Computed values

When monoclinic CsSiH2 in C2 is calculated with GGA-PBEsol, the elastic Debye temperature θD is 107.9 K.

We ran GGA-PBEsol on tetragonal Cs2ZnO2 in I4/mmm and found that its elastic Debye temperature θD is 154.2 K.

When BeMg3SeTe3 in P3m1 is calculated with GGA-PBEsol, the elastic Debye temperature θD is 213.1 K.

We ran EAM (force field) on orthorhombic Pt4AgTi4Cu in Pmm2 and found that its elastic Debye temperature θD is 240.5 K.

When tetragonal TaMoGa in I4mm is calculated with HSE, the elastic Debye temperature θD is 400.1 K.

We ran SevenNet-l3i5 (machine-learned potential) on tetragonal MnBeGeSiAs4 in I-4 and found that its elastic Debye temperature θD is 270.3 K.

We ran GGA-PBEsol on monoclinic Zr3N4 in C2/m and found that its elastic Debye temperature θD is 619.0 K.

When rhombohedral ordered Mg0.5Zn0.5Se in R3m is calculated with GGA-PBEsol, the elastic Debye temperature θD is 251.1 K.

When trigonal NaLuPoTe in P3m1 (superlattice with a 3 + 3 repeat) is calculated with GGA-PBEsol, the elastic Debye temperature θD is 172.4 K.

We ran GGA-PBEsol on tetragonal Nb2VRh in P4/mmm and found that its elastic Debye temperature θD is 316.3 K.

We ran GGA-PBEsol on tetragonal PtAu2Zn in P4mm and found that its elastic Debye temperature θD is 203.7 K.

We ran GGA-PBEsol on tetragonal Ti2NbZn in I4/mmm and found that its elastic Debye temperature θD is 363.7 K.

We ran GGA-PBEsol on AuMgBi in P3m1 and found that its elastic Debye temperature θD is 106.0 K.

We ran r²SCAN on OsSbS in P21/c and found that its elastic Debye temperature θD is 405.4 K.

When orthorhombic TaWMo2P4 in Fmm2 is calculated with GGA-PBEsol, the elastic Debye temperature θD is 518.1 K.

We ran GGA-PBEsol on rhombohedral Ca2AuO2I in R-3m and found that its elastic Debye temperature θD is 242.1 K.